Simulation summary

With GGA-PBEsol, we obtain for CdZnSeTe (#156) (-1.5% equibiaxial strain in (0001)) (remark: without LO-TO splitting) a highest zone-center phonon frequency of 222 cm⁻¹. Calculations on zinc-blende ZnS (F-43m) with HSE yield a calculated band gap of 3.23 eV. As measured, ZnS (F-43m) has a band gap of 3.6 eV (sphalerite). With OFR2, we obtain for antimony phosphate (#63) (remark: doubtful) a hole mass (harmonic mean over directions) of 0.642 m_e. Calculations on InAl3Se4 (#186) (at the lattice parameters of InAl3Te4) with PET-MAD-S 1.6+D3(BJ) (machine-learned potential) (remark: without LO-TO splitting) yield a highest zone-center phonon frequency of 427 cm⁻¹. With PET-MAD-S 1.6 (machine-learned potential), we obtain for MgZnSSe (#160) a mean lattice thermal conductivity at 300 K of 18.31 W/(m K), a lattice thermal conductivity across the c axis at 300 K of 19.73 W/(m K), a lattice thermal conductivity along the c axis at 300 K of 15.48 W/(m K) and a mean lattice thermal conductivity at 300 K with a single isotope of each element of 19.36 W/(m K). With HSE, we obtain for K2NaInI4 (#10) (+1.5% strain along [010], no Poisson relaxation) a calculated band gap of 3.50 eV. Calculations on Mg2Cd3Se5 (#119) (+1% biaxial strain in (001), no Poisson relaxation) with r²SCAN+rVV10 yield a calculated band gap of 1.73 eV. Calculations on Li3TaSe2Te2 (#35) (uniaxial strain ε = +0.75% along [010]) with rVV10 yield a calculated band gap of 1.99 eV. With GGA-PBEsol, we obtain for TaNb2Au6 (#166) a lowest optical phonon at the zone centre (negative if imaginary) of 52.97 cm⁻¹. With LDA, we obtain for RbAg3Te2 (#164) (remark: doubtful: it relaxed to a cell whose proportions differ from the given one's by over 8%) an elastic constant C13 of 18.83 GPa, an elastic constant C33 of 19.75 GPa, an elastic constant C44 of 21.87 GPa, a Poisson's ratio (Hill average) of 0.266, a longitudinal speed of sound in a polycrystal of 2.554 km/s and a transverse speed of sound in a polycrystal of 1.442 km/s. Calculations on BaCd2Sb2 (Fmmm) with optB88-vdW yield a volume of 31.4 Å³ per atom. Calculations on PbCdSnS3 (#156) (+0.75% equibiaxial strain in (0001)) with MS2 yield a volume of 23.7 Å³ per atom.